First-principles data

According to transition-state theory on optB88-vdW//r2SCAN+rVV10 (no better than guessing on published processes), the initial uptake of RuO4 after the inhibitor methanesulfonic acid (100 Pa; a layer with a one-molecule gap in each cell wherever it stays, which leaves SiOCH with none) on bare Cu(111) versus methylated amorphous SiO2 (SiOCH model) with 2.8 Si-CH3 per nm² and 1.4 OH per nm² (precursor at 10 Pa) (remark: r2SCAN+rVV10 missed its lab check on sticking probabilities; first steps on ideal surfaces, not a film's selectivity; one patch of a glass that a learned potential made; the limits are for a further step that takes 1 s or no time; the slab may have a lower form; this approach missed its lab check on selectivity; uptake on Cu(111) is rough; uptake on SiOCH may be too low) has a lower bound on the base-10 logarithm of the uptake rate on Cu(111) relative to SiOCH at 250 °C of -2.2 and an upper estimate of log10 of the uptake rate on Cu(111) relative to SiOCH at 250 °C of 10.5.